Simulation summary

1. BaCu2O2 (space group I41/amd): HSE06 computed least direct gap 2.59 eV, computed band gap with spin-orbit coupling 2.56 eV
2. SnHfO4 (space group Cmmm): HSE06 computed least direct gap 4.17 eV, computed band gap with spin-orbit coupling 4.18 eV
3. CuGd2RbTe4 (space group Cmcm): HSE06 computed least direct gap 1.47 eV, computed band gap with spin-orbit coupling 1.03 eV
4. ZnCa2AsN (space group P2_1/m): HSE06 computed least direct gap 1.72 eV, computed band gap with spin-orbit coupling 1.44 eV
5. InScS3 (space group I4_1/amd): r²SCAN computed least direct gap 1.85 eV
6. VS2Cl2 (space group P-1): HSE06 computed least direct gap 2.66 eV
7. SnZnCs2Te4 (space group I-42m): HSE06 computed least direct gap 2.07 eV, computed band gap with spin-orbit coupling 1.25 eV
8. cubic aluminium phosphide: HSE06 computed least direct gap 4.20 eV; vs measured: smallest direct gap = 3.6 eV (cubic, 4.2 K, at Γ point)
9. Cu2B2Se3S (space group C2): r²SCAN computed least direct gap 1.66 eV
10. MoY2Te3O12 (space group Pnma): r²SCAN+rVV10 computed least direct gap 3.18 eV, computed band gap with spin-orbit coupling 3.18 eV
11. rhombohedral Bi2Te3 (space group R-3m): r²SCAN+rVV10 computed least direct gap 0.69 eV; vs measured: smallest direct gap = 0.18 eV
12. CdAg2GeTe2Se2 (space group C2): HSE06+D3 computed least direct gap 0.88 eV, computed band gap with spin-orbit coupling 0.72 eV, density 6.09 g/cm³, energy above competing phases 51 meV/atom
13. pseudowollastonite-type strontium metasilicate: HSE06 computed least direct gap 6.48 eV, computed band gap with spin-orbit coupling 6.42 eV
14. SrCaLaNbO6 (space group Pc): HSE06 computed least direct gap 5.27 eV
15. β-Sr2SiO4 (space group P21/c): HSE06 computed least direct gap 6.35 eV, computed band gap with spin-orbit coupling 6.31 eV, density 4.51 g/cm³, energy above competing phases -51 meV/atom; vs measured: Sr2SiO4 (orthorhombic, Pnma): density = 4.506 g/cm³
16. MgBeSe2 (space group I-42d): HSE06 computed least direct gap 3.62 eV, computed band gap with spin-orbit coupling 3.49 eV